Relaxed structures from a DFT study of Si on Sb's site at the Ga core of the 90° Shockley partial in GaSb (F-43m)

They can include metastable forms and reference structures, such as a clean host or a free molecule. Learned potentials proposed many of the starting structures, and made any amorphous part.

The defect in the dipole's cell (Ga288Sb287Si, charge -1), relaxed in r2SCAN:
576
Lattice="21.2393 -21.3152 0.0118 23.7565 21.3152 -0.032 0 0 17.3492" pbc="T T T"
Sb 22.124 -18.208 0.01
Ga 24.602 -17.312 0.01
Sb 24.493 -14.655 0.006
Sb 16.976 -14.634 0.008
Ga 19.488 -13.748 0.012
Ga 26.961 -13.724 0.002
Sb 11.882 -11.087 0.021
Sb 19.447 -11.086 0.009
Sb 26.923 -11.081 -0.001
Ga 21.958 -10.206 0.006
Sb 29.428 -7.567 -0.004
Sb 21.986 -7.546 0.008
Ga 24.493 -6.656 0.003
Ga 31.919 -6.705 0.017
Ga 9.308 -6.607 0.017
Ga 16.985 -6.64 0
Sb 31.966 -4.053 0.016
Sb 24.609 -3.995 0.004
Sb 9.222 -3.945 0.021
Ga 4.154 -3.102 0.017
Ga 19.652 -3.108 0.001
Ga 27.119 -3.098 -0.005
Sb 19.991 -0.46 0.01
Ga 1.232 0.448 0.03
Sb 22.842 3.101 0.001
Sb 38.351 3.066 0.004
Sb 15.488 3.197 0.016
Ga 17.963 4.033 0.01
Ga 25.366 4.01 -0.002
Ga 40.849 4.021 -0.012
Sb 33.096 6.61 0.023
Sb 18.055 6.671 0.009
Sb 25.493 6.667 -0.001
Ga 35.628 7.533 -0.006
Ga 20.537 7.555 0
Ga 28.015 7.551 0.002
Sb 13.124 10.171 -0.015
Sb 20.569 10.204 0.003
Sb 28.061 10.214 -0.002
Ga 15.606 11.038 0.027
Ga 23.055 11.106 -0.007
Ga 30.579 11.105 0.011
Sb 23.023 13.762 -0.01
Sb 30.559 13.774 -0.005
Ga 18.053 14.57 -0.015
Ga 25.515 14.657 -0.013
Sb 25.413 17.315 -0.021
Ga 20.404 18.182 -0.018
Sb 3.773 -0.447 0.092
Ga 8.614 0.411 0.075
Ga 33.07 3.915 0.069
Sb 15.583 13.677 0.067
Ga 34.466 -3.263 0.188
Ga 14.853 0.642 0.395
Sb 34.984 -0.682 0.694
Ga 12.617 0.54 1.578
Sb 37.624 -0.655 1.918
Sb 13.228 -3.822 2.021
Sb 11.874 3.112 2.046
Sb 30.628 -11.105 2.145
Ga 13.176 -6.51 2.099
Ga 15.857 -3.031 2.135
Sb 31.101 -0.497 2.122
Ga 26.27 0.461 2.094
Ga 42.516 0.473 2.137
Ga 7.041 4.045 2.125
Ga 9.422 7.582 2.099
Sb 21.654 17.287 2.149
Ga 24.124 18.194 2.146
Sb 18.39 -18.191 2.177
Ga 20.882 -17.294 2.18
Sb 20.756 -14.641 2.175
Sb 28.194 -14.63 2.152
Ga 15.66 -13.788 2.178
Ga 23.251 -13.757 2.172
Sb 15.653 -11.1 2.17
Sb 23.205 -11.102 2.17
Ga 33.127 -10.292 2.16
Ga 18.179 -10.203 2.18
Ga 25.695 -10.205 2.171
Ga 10.625 -10.145 2.193
Sb 33.115 -7.665 2.165
Sb 25.717 -7.553 2.17
Sb 18.212 -7.531 2.187
Sb 10.641 -7.447 2.181
Ga 20.741 -6.656 2.178
Ga 28.211 -6.675 2.162
Sb 5.465 -3.963 2.193
Sb 20.863 -3.993 2.185
Sb 28.303 -4.018 2.164
Ga 38.005 -3.27 2.167
Ga 30.797 -3.156 2.188
Ga 23.388 -3.094 2.169
Ga 7.977 -3.015 2.243
Sb 23.719 -0.444 2.153
Ga 18.872 0.435 2.213
Ga 5.091 0.454 2.242
Sb 4.601 3.099 2.167
Sb 19.133 3.091 2.178
Sb 26.629 3.108 2.153
Ga 36.935 3.865 2.166
Ga 21.626 3.994 2.172
Ga 29.2 3.971 2.161
Ga 14.276 4.123 2.156
Sb 29.293 6.647 2.162
Sb 36.885 6.575 2.155
Sb 14.345 6.737 2.173
Sb 21.754 6.651 2.169
Ga 16.837 7.548 2.178
Ga 31.838 7.514 2.205
Ga 24.251 7.56 2.167
Sb 16.851 10.183 2.19
Sb 24.301 10.22 2.165
Sb 31.87 10.21 2.178
Ga 19.325 11.081 2.171
Ga 26.806 11.119 2.164
Sb 19.289 13.729 2.169
Sb 26.789 13.781 2.159
Ga 21.762 14.634 2.16
Ga 29.298 14.689 2.167
Sb 23.777 20.853 2.156
Ga 35.589 -6.819 2.277
Sb 16.382 -0.423 2.279
Sb 34.286 3.013 2.291
Sb 35.562 -4.187 2.376
Sb 7.675 -0.354 2.412
Ga 33.548 0.446 2.61
Si 12.682 -0.362 3.893
Ga 12.159 -2.734 4.209
Sb 41.23 -0.463 4.243
Ga 29.868 0.449 4.242
Ga 38.655 0.453 4.201
Ga 10.681 4.103 4.221
Sb 22.132 -18.204 4.347
Ga 24.61 -17.307 4.348
Sb 24.486 -14.658 4.341
Sb 16.973 -14.648 4.341
Ga 19.487 -13.76 4.342
Ga 26.966 -13.771 4.335
Sb 19.45 -11.099 4.341
Sb 26.91 -11.125 4.335
Ga 29.392 -10.257 4.32
Ga 21.959 -10.215 4.339
Ga 14.396 -10.145 4.327
Sb 21.99 -7.556 4.339
Sb 29.382 -7.623 4.33
Sb 14.413 -7.453 4.299
Ga 31.882 -6.852 4.334
Ga 24.492 -6.658 4.337
Sb 31.882 -4.234 4.331
Sb 24.608 -4.001 4.333
Ga 4.121 -3.115 4.348
Ga 27.111 -3.107 4.329
Sb 3.763 -0.456 4.347
Sb 27.379 -0.452 4.304
Ga 1.256 0.458 4.325
Sb 15.413 3.034 4.281
Sb 22.859 3.103 4.335
Sb 38.32 3.098 4.319
Sb 8.217 3.214 4.323
Ga 17.887 3.956 4.336
Ga 25.384 4.007 4.325
Ga 40.845 4.007 4.306
Sb 18.023 6.616 4.342
Sb 10.656 6.732 4.256
Sb 25.511 6.673 4.328
Ga 20.509 7.52 4.335
Ga 35.629 7.518 4.334
Ga 13.127 7.594 4.337
Ga 28.035 7.569 4.326
Sb 13.119 10.217 4.341
Sb 20.554 10.175 4.334
Sb 28.091 10.243 4.326
Ga 23.039 11.089 4.334
Ga 30.615 11.163 4.335
Sb 23.01 13.747 4.329
Sb 30.636 13.853 4.325
Ga 18.054 14.594 4.347
Ga 25.501 14.643 4.325
Sb 25.39 17.298 4.316
Ga 20.412 18.2 4.313
Sb 11.884 -11.097 4.352
Ga 16.96 -6.596 4.354
Ga 9.405 -6.448 4.353
Sb 39.219 -4.072 4.361
Sb 17.04 -3.928 4.363
Sb 9.477 -3.736 4.351
Ga 19.612 -3.086 4.35
Sb 19.981 -0.44 4.427
Ga 14.957 0.345 4.382
Ga 22.528 0.451 4.363
Sb 30.43 3.066 4.358
Sb 33.091 6.6 4.405
Ga 15.619 11.027 4.367
Sb 15.604 13.655 4.407
Ga 34.291 -3.289 4.542
Ga 33.053 3.903 4.466
Ga 8.859 0.646 4.67
Sb 33.801 -0.695 5.065
Ga 11.208 0.585 5.538
Sb 31.149 -0.669 6.262
Sb 13.21 -3.828 6.445
Sb 37.665 -0.503 6.433
Ga 42.497 0.457 6.419
Sb 11.816 3.1 6.359
Ga 14.289 3.988 6.448
Ga 9.432 7.571 6.442
Sb 18.363 -18.203 6.511
Ga 20.863 -17.309 6.515
Sb 20.744 -14.652 6.515
Sb 28.192 -14.619 6.519
Ga 23.241 -13.77 6.513
Ga 15.707 -13.736 6.508
Sb 15.676 -11.065 6.491
Sb 23.193 -11.113 6.512
Sb 30.632 -11.107 6.489
Ga 33.119 -10.257 6.522
Ga 18.2 -10.192 6.507
Ga 25.684 -10.223 6.502
Ga 10.625 -10.15 6.519
Sb 25.699 -7.572 6.507
Sb 33.11 -7.629 6.531
Sb 10.639 -7.454 6.514
Sb 18.232 -7.531 6.502
Ga 20.756 -6.656 6.507
Ga 28.192 -6.712 6.502
Ga 13.172 -6.518 6.481
Sb 28.253 -4.068 6.505
Sb 5.444 -3.993 6.504
Sb 20.877 -3.999 6.502
Ga 30.742 -3.271 6.48
Ga 37.963 -3.169 6.509
Ga 23.403 -3.101 6.504
Ga 7.946 -3.041 6.479
Sb 23.747 -0.452 6.518
Ga 4.88 0.451 6.546
Ga 26.253 0.479 6.496
Sb 4.601 3.112 6.506
Sb 19.112 3.084 6.507
Sb 26.611 3.123 6.504
Ga 21.621 3.983 6.499
Ga 29.161 4.01 6.496
Ga 37.04 3.994 6.526
Ga 7.051 4.06 6.512
Sb 14.328 6.64 6.482
Sb 21.75 6.644 6.502
Sb 29.278 6.674 6.505
Sb 36.952 6.663 6.5
Ga 16.81 7.515 6.509
Ga 24.252 7.546 6.497
Ga 31.815 7.554 6.539
Sb 16.841 10.159 6.532
Sb 24.299 10.207 6.498
Sb 31.862 10.236 6.512
Ga 19.322 11.054 6.503
Ga 26.804 11.101 6.495
Sb 19.299 13.701 6.5
Sb 26.78 13.763 6.49
Ga 21.762 14.642 6.495
Ga 29.286 14.664 6.485
Sb 21.659 17.301 6.487
Ga 24.132 18.207 6.485
Sb 23.806 20.869 6.461
Ga 35.596 -6.806 6.58
Sb 35.568 -4.174 6.649
Ga 15.801 -2.998 6.561
Sb 7.362 -0.425 6.587
Ga 18.644 0.444 6.577
Sb 34.519 3.065 6.635
Sb 16.04 -0.34 6.71
Ga 35.237 0.492 6.944
Sb 11.099 -0.393 8.127
Ga 11.727 -2.978 8.532
Ga 30.132 0.452 8.545
Ga 10.695 4.067 8.543
Sb 14.443 -7.5 8.629
Sb 27.546 -0.456 8.598
Sb 41.387 -0.466 8.624
Ga 38.904 0.438 8.553
Sb 30.468 3.095 8.636
Sb 10.651 6.698 8.605
Ga 13.133 7.544 8.646
Sb 22.126 -18.208 8.685
Ga 24.603 -17.312 8.682
Sb 24.493 -14.655 8.681
Sb 16.976 -14.634 8.683
Ga 19.488 -13.748 8.686
Ga 26.961 -13.724 8.675
Sb 11.883 -11.086 8.691
Sb 19.447 -11.086 8.683
Sb 26.924 -11.081 8.675
Ga 14.407 -10.178 8.663
Ga 21.958 -10.206 8.681
Ga 29.415 -10.212 8.656
Sb 29.428 -7.566 8.671
Sb 21.986 -7.546 8.683
Ga 24.494 -6.656 8.679
Ga 31.919 -6.705 8.692
Ga 9.311 -6.603 8.685
Ga 16.985 -6.64 8.674
Sb 31.966 -4.053 8.691
Sb 39.209 -4.102 8.654
Sb 17.106 -3.981 8.668
Sb 24.61 -3.995 8.678
Sb 9.226 -3.941 8.679
Ga 4.159 -3.099 8.685
Ga 19.653 -3.107 8.676
Ga 27.119 -3.098 8.67
Sb 19.994 -0.459 8.672
Ga 1.242 0.449 8.705
Ga 8.632 0.424 8.727
Ga 22.509 0.455 8.658
Sb 8.272 3.101 8.653
Sb 22.844 3.102 8.673
Sb 38.351 3.066 8.679
Sb 15.504 3.226 8.668
Ga 33.07 3.916 8.743
Ga 17.981 4.046 8.675
Ga 25.368 4.011 8.672
Ga 40.849 4.021 8.663
Sb 33.096 6.61 8.696
Sb 18.061 6.68 8.68
Sb 25.494 6.668 8.673
Ga 35.628 7.533 8.666
Ga 20.543 7.561 8.672
Ga 28.016 7.552 8.676
Sb 13.125 10.174 8.658
Sb 20.572 10.208 8.676
Sb 28.063 10.216 8.672
Ga 15.607 11.04 8.7
Ga 23.058 11.109 8.666
Ga 30.581 11.108 8.684
Sb 15.583 13.678 8.742
Sb 23.025 13.765 8.663
Sb 30.561 13.777 8.665
Ga 18.054 14.571 8.659
Ga 25.517 14.66 8.66
Sb 25.417 17.317 8.652
Ga 20.404 18.183 8.657
Sb 3.787 -0.444 8.763
Ga 34.466 -3.263 8.863
Ga 14.954 0.659 9.006
Sb 34.984 -0.682 9.368
Ga 12.658 0.648 9.992
Sb 37.623 -0.655 10.593
Sb 13.228 -3.852 10.668
Sb 11.875 3.141 10.693
Sb 28.194 -14.629 10.827
Ga 23.251 -13.758 10.847
Sb 15.652 -11.099 10.842
Sb 23.205 -11.102 10.845
Sb 30.629 -11.107 10.819
Ga 33.128 -10.294 10.835
Ga 25.695 -10.206 10.847
Sb 33.115 -7.667 10.84
Sb 25.717 -7.553 10.845
Sb 10.638 -7.457 10.849
Ga 28.211 -6.675 10.838
Ga 13.178 -6.538 10.764
Sb 28.303 -4.018 10.839
Ga 38.005 -3.271 10.842
Ga 23.39 -3.094 10.844
Ga 15.859 -3.046 10.816
Sb 31.101 -0.497 10.797
Sb 23.717 -0.443 10.827
Ga 26.269 0.46 10.769
Ga 42.517 0.473 10.811
Sb 4.602 3.097 10.841
Sb 19.138 3.098 10.849
Sb 26.628 3.107 10.828
Ga 36.934 3.865 10.841
Ga 7.04 4.046 10.793
Ga 21.633 3.997 10.845
Ga 29.199 3.97 10.835
Ga 14.285 4.134 10.808
Sb 29.291 6.645 10.836
Sb 36.885 6.575 10.828
Sb 14.349 6.746 10.843
Sb 21.757 6.654 10.842
Ga 9.423 7.579 10.768
Ga 16.842 7.553 10.85
Ga 24.254 7.562 10.841
Sb 24.302 10.222 10.839
Ga 19.327 11.084 10.845
Ga 26.807 11.119 10.838
Sb 19.29 13.731 10.844
Sb 26.79 13.782 10.833
Ga 21.764 14.635 10.834
Ga 29.3 14.688 10.837
Sb 21.656 17.289 10.823
Ga 24.126 18.195 10.819
Sb 23.78 20.854 10.828
Sb 18.391 -18.19 10.851
Ga 20.884 -17.294 10.854
Sb 20.757 -14.641 10.85
Ga 15.659 -13.788 10.852
Ga 10.624 -10.153 10.865
Ga 18.179 -10.204 10.854
Sb 18.212 -7.532 10.861
Ga 20.741 -6.656 10.853
Sb 5.465 -3.963 10.865
Sb 20.864 -3.993 10.86
Ga 30.797 -3.156 10.863
Ga 7.977 -3.018 10.894
Sb 16.407 -0.431 10.925
Ga 18.897 0.441 10.88
Ga 5.106 0.454 10.916
Ga 31.837 7.511 10.878
Sb 16.853 10.186 10.863
Sb 31.868 10.206 10.851
Ga 35.589 -6.819 10.951
Sb 34.285 3.013 10.966
Sb 35.562 -4.187 11.051
Sb 7.702 -0.354 11.074
Ga 33.547 0.446 11.285
Sb 12.661 -0.378 12.541
Ga 12.088 -2.973 12.897
Sb 41.23 -0.463 12.916
Ga 29.867 0.449 12.917
Ga 38.655 0.453 12.875
Ga 10.678 4.097 12.895
Sb 10.657 6.727 12.925
Sb 22.134 -18.204 13.022
Ga 24.612 -17.308 13.023
Sb 24.487 -14.659 13.016
Sb 16.972 -14.647 13.015
Ga 19.486 -13.76 13.016
Ga 26.966 -13.772 13.01
Sb 11.883 -11.1 13.027
Sb 19.45 -11.1 13.015
Sb 26.911 -11.126 13.01
Ga 29.394 -10.261 12.996
Ga 14.396 -10.151 13.002
Ga 21.959 -10.216 13.013
Sb 21.991 -7.557 13.014
Sb 29.383 -7.626 13.006
Sb 14.411 -7.459 12.975
Ga 31.883 -6.853 13.009
Ga 24.493 -6.658 13.011
Ga 16.959 -6.603 13.028
Ga 9.393 -6.494 13.029
Sb 31.882 -4.235 13.006
Sb 39.219 -4.073 13.036
Sb 24.609 -4.001 13.007
Sb 17.045 -3.932 13.04
Sb 9.419 -3.786 13.028
Ga 4.123 -3.116 13.022
Ga 19.618 -3.085 13.025
Ga 27.112 -3.107 13.004
Sb 3.768 -0.457 13.017
Sb 27.377 -0.452 12.979
Ga 1.258 0.458 12.997
Ga 22.526 0.452 13.038
Sb 15.428 3.091 12.956
Sb 22.857 3.103 13.012
Sb 30.429 3.066 13.032
Sb 38.32 3.098 12.993
Sb 8.21 3.218 12.998
Ga 17.912 3.975 13.013
Ga 25.383 4.006 13
Ga 40.845 4.008 12.98
Sb 18.03 6.631 13.018
Sb 25.509 6.671 13.003
Ga 20.517 7.527 13.01
Ga 35.628 7.515 13.009
Ga 13.13 7.589 13.012
Ga 28.032 7.564 13.001
Sb 13.119 10.214 13.016
Sb 20.557 10.181 13.008
Sb 28.086 10.238 13.001
Ga 15.619 11.025 13.042
Ga 23.042 11.092 13.008
Ga 30.61 11.149 13.01
Sb 23.012 13.748 13.003
Sb 30.623 13.837 13
Ga 18.054 14.594 13.022
Ga 25.502 14.643 12.999
Sb 25.391 17.299 12.99
Ga 20.412 18.2 12.987
Sb 19.977 -0.438 13.106
Ga 15.147 0.416 13.078
Ga 33.052 3.901 13.141
Sb 33.09 6.598 13.079
Sb 15.604 13.654 13.082
Ga 34.291 -3.29 13.216
Ga 8.807 0.651 13.368
Sb 33.801 -0.695 13.74
Ga 11.085 0.64 14.399
Sb 31.149 -0.669 14.936
Sb 11.817 3.138 15.05
Sb 37.666 -0.503 15.108
Ga 42.497 0.456 15.091
Ga 14.304 3.99 15.149
Ga 9.435 7.56 15.121
Sb 23.805 20.869 15.132
Sb 18.363 -18.204 15.185
Ga 20.863 -17.309 15.189
Sb 20.743 -14.652 15.19
Sb 28.193 -14.62 15.195
Ga 23.241 -13.77 15.188
Ga 15.706 -13.736 15.184
Sb 15.675 -11.065 15.169
Sb 23.193 -11.113 15.186
Sb 30.634 -11.115 15.163
Ga 33.119 -10.26 15.198
Ga 10.624 -10.159 15.196
Ga 18.2 -10.194 15.182
Ga 25.684 -10.223 15.177
Sb 25.699 -7.573 15.181
Sb 33.11 -7.632 15.206
Sb 10.636 -7.465 15.197
Sb 18.232 -7.533 15.178
Ga 20.756 -6.656 15.181
Ga 28.192 -6.713 15.176
Ga 13.172 -6.544 15.167
Sb 28.253 -4.068 15.179
Sb 5.435 -4.002 15.182
Sb 20.879 -3.999 15.177
Sb 13.215 -3.857 15.157
Ga 30.742 -3.271 15.154
Ga 37.963 -3.17 15.184
Ga 7.933 -3.052 15.181
Ga 23.404 -3.1 15.178
Ga 15.808 -2.999 15.232
Sb 23.744 -0.452 15.194
Ga 4.864 0.448 15.227
Ga 26.251 0.478 15.17
Sb 4.601 3.11 15.183
Sb 19.108 3.084 15.19
Sb 26.609 3.122 15.18
Ga 21.618 3.982 15.177
Ga 29.16 4.008 15.172
Ga 37.04 3.993 15.201
Ga 7.051 4.059 15.196
Sb 14.328 6.642 15.162
Sb 21.748 6.644 15.179
Sb 29.276 6.672 15.18
Sb 36.951 6.663 15.176
Ga 16.811 7.516 15.189
Ga 24.251 7.544 15.173
Ga 31.814 7.55 15.215
Sb 16.841 10.159 15.209
Sb 24.297 10.205 15.173
Sb 31.859 10.231 15.189
Ga 19.322 11.053 15.179
Ga 26.802 11.097 15.171
Sb 19.299 13.7 15.175
Sb 26.776 13.759 15.166
Ga 21.762 14.641 15.17
Ga 29.282 14.656 15.164
Sb 21.659 17.3 15.161
Ga 24.132 18.206 15.159
Ga 35.596 -6.807 15.255
Sb 35.568 -4.175 15.323
Sb 7.342 -0.439 15.283
Ga 18.645 0.443 15.267
Sb 34.519 3.065 15.31
Sb 16.037 -0.341 15.443
Ga 35.237 0.491 15.619
Sb 11.109 -0.388 16.93
Ga 11.723 -2.988 17.234
Ga 38.904 0.437 17.227
Ga 30.131 0.452 17.219
Ga 14.406 -10.178 17.343
Ga 29.416 -10.214 17.329
Sb 14.443 -7.5 17.32
Sb 39.209 -4.103 17.328
Sb 17.106 -3.982 17.344
Sb 27.546 -0.456 17.272
Sb 41.388 -0.467 17.298
Ga 22.505 0.453 17.336
Sb 8.27 3.094 17.334
Sb 30.468 3.095 17.311
Ga 10.695 4.059 17.255
Sb 10.65 6.692 17.289
Ga 13.131 7.542 17.328
